Simulation summary

r2SCAN+rVV10 run on Ba3AsN (P63/mmc), (10-11) surface (remark: may be polar) finished: surface energy = 0.6 J/m2
r2SCAN run on YbPtZn (#62), (112) slab finished: surface energy = 1.2 J/m2
r2SCAN+rVV10 run on KAuTe (P63/mmc), (0001) surface finished: surface energy = 0.5 J/m2
r2SCAN+rVV10 run on LaPd3B (#221), (221) slab (remark: perhaps lowered by a distortion) finished: surface energy = 1.2 J/m2
r2SCAN+rVV10 run on SrNi2Ge2 (#139), (001) slab, no spin finished: surface energy = 1.3 J/m2
r2SCAN run on AcInSi (I41md), (112) surface finished: surface energy = 0.7 J/m2
r2SCAN run on Mg5Pd4Pt2Hg (P4mm), (001) surface finished: surface energy = 1.1 J/m2
PBE run on yttrium(II) oxide (#225), (100) slab finished: surface energy = 0.7 J/m2